Simulation summary

GGA-PBEsol predicts that a neutral Zr-on-Hf antisite (next to 3 C and 3 N) in Hf2ZrC2N in P3m1 (under +2.4% of biaxial strain in the (0001) plane, 24-atom cell, from the pure elements) (remark: doubtful: it includes the strain energy of another functional's geometry) has a ΔE<sub>f</sub> of 0.04 eV. HSE06@PBE predicts that a 2D form of Al<sub>4</sub>In<sub>2</sub>Te<sub>3</sub>Se<sub>3</sub> has a theoretical band gap of 2.39 eV. r²SCAN gives Br substituting for S (3-fold site) in a sheet of Bi2S3 (1 in 18) (remark: doubtful) a vacuum work function of 4.15 eV. LDA predicts that the (110) surface of tetragonal WSi2 in I4/mmm (4.5 Å film) has a specific surface energy of 2.56 J/m². GGA-PBE predicts that a thin (110)-oriented layer of InP (film thickness ~8 Å) has an IP of 5.24 eV. HSE06@PBE gives the (11-20) surface of hexagonal ZnS (5.8 Å thick film) an E<sub>vac</sub> − E<sub>CBM</sub> of 3.22 eV. In the lab, ZnS (zincblende, F-43m) shows an electron affinity of 3.9 eV. PET-OMat-S (machine-learned potential) predicts that PtPdSi<sub>2</sub> in Pmc2<sub>1</sub> has a volume per atom of 15.2 Å³/atom. GGA-PBE predicts that the (100) surface of TaNb<sub>3</sub>N<sub>4</sub> in Imm2 (7.4 Å thick film) has a vacuum work function of 3.58 eV. PBE+D3(BJ) predicts that Ga4Se2STe3 in Cm has a volume per atom of 23.9 Å³/atom. HSEsol predicts that substitutional iodine on the sulfur site (6-fold site) in a sheet of Sb<sub>2</sub>S<sub>3</sub> (-0.5% in-plane biaxial strain, 16.7% I doping) has a theoretical largest E<sub>g</sub> near the Fermi energy of 0.548 eV and a theoretical energy separation between the highest filled and lowest empty states of 0.000 eV. r²SCAN gives the (010) surface of iridarsenite (IrAs2) in P21/c (6.1 Å film) an IP of 5.15 eV. PET-OMat-S (machine-learned potential) gives the (100) surface of AlSb in Cmcm (5.5 Å thick film) a specific surface energy of 0.23 J/m². GGA-PBE predicts that Cd substituting for In (next to 1 P and 3 Sb) in In2PSb in R3m (12.5% Cd) has a lattice parameter a of 4.389 Å, a c of 22.26 Å, an average of the 4 shortest interatomic distances from the doping site of 2.721 Å and a relative change in volume per atom of -1.160 %. GGA-PBEsol predicts that a neutral Cu vacancy in Cu2InScO4 in P-3m1 (32-atom cell, from the pure elements) has a ΔE<sub>f</sub> of 1.34 eV. GGA-PBE predicts that SrIrP in P2<sub>1</sub>3 has a density of states within about 0.4 eV of the Fermi energy of 0.241 states/eV per atom. PBEsol+D3(BJ) predicts that the (010) surface of CsBaI<sub>3</sub> in Pnma (10.5 Å thick film) has an E<sub>vac</sub> − E<sub>CBM</sub> of 2.24 eV. GGA-PBEsol gives Al<sub>2</sub>Cu in P-3m1 (remark: doubtful) a density of states within about 0.4 eV of the Fermi energy of 0.253 states/eV per atom. LDA gives MnIrSi in Pnma a density of states within about 0.4 eV of the Fermi energy of 0.715 states/eV per atom, an electron spin polarization in an energy window around E<sub>F</sub> of -18.94 % and a largest local magnetic moment (spin contribution) of 2.800 μ_B. In experiments on it, the ordered moment is 3.8 μB (for Mn, non-collinear cycloidal magnetic structure, neutron scattering). r²SCAN gives a neutral oxygen vacancy (site 2 of 3) in NbV<sub>3</sub>O<sub>8</sub> in Cmmm (24-atom simulation cell) an average outward movement of the atoms coordinating the defect site of 0.247 Å and a maximum host-atom displacement of 0.310 Å. GGA-PBE gives the (11-20) surface of ScAlO<sub>3</sub> in R3c (5.1 Å thick film) a mean NN distance of 1.877 Å, a slab thickness between the outermost nuclei of 4.264 Å and a smallest interatomic separation of 1.788 Å. GGA-PBE gives a neutral titanium vacancy in TiNbO<sub>4</sub> in I-4m2 (30-atom simulation cell) a total spin magnetic moment of the cell of 0.001 μ_B and a largest local magnetic moment (spin contribution) of 0.000 μ_B. HSE gives the (010) surface of ScAlN<sub>2</sub> in C2/m (4.5 Å thick film) a theoretical direct gap E<sub>g</sub>,dir of 1.325 eV. PET-OMAD-S (machine-learned potential) gives substitutional selenium on the tellurium site in Hg<sub>2</sub>STe in R3m (1 out of 7) a substitution energy of -0.26 eV. GGA-PBEsol gives HfZrTiMoSi<sub>8</sub> in P2 (remark: doubtful: it includes the strain energy of another functional's geometry) a formation enthalpy of -0.60 eV atom⁻¹. GGA-PBEsol predicts that Li3Zn in Fm-3m has a density of states within about 0.4 eV of the Fermi energy of 0.431 states/eV per atom. r²SCAN predicts that the (11-20) surface of Al<sub>2</sub>CO in P-6m2 (8.6 Å thick film) has a specific surface energy of 1.39 J/m². HSE06@PBE predicts that the (11-20) surface of MgCdTe<sub>2</sub> in P3m1 (9.1 Å thick film) has an E<sub>vac</sub> − E<sub>CBM</sub> of 3.28 eV. LDA gives Sc4AlInN6 in Cmmm a formation enthalpy of -1.72 eV atom⁻¹. PET-MAD-S 1.6 (machine-learned potential) gives a neutral sulfur vacancy (next to 4 N, 4 S and 5 Ta) in Ta<sub>4</sub>N<sub>4</sub>SeS<sub>3</sub> in I4mm (24-atom supercell, referenced to the pure elements) a ΔE<sub>f</sub> of 0.96 eV. PBEsol+D3(BJ) gives the (0001) surface of Ti2O3 in R-3c (6.9 Å film) a density of states within about 0.2 eV of the Fermi energy of 1.184 states/eV per atom. GGA-PBEsol gives the (11-20) surface of InGaAlAs3 in P3m1 (4.2 Å film) an IP of 5.36 eV. r²SCAN predicts that WMoN<sub>2</sub> in Pmc2<sub>1</sub> has a lattice parameter a of 2.851 Å, a b of 5.017 Å and a c of 5.658 Å.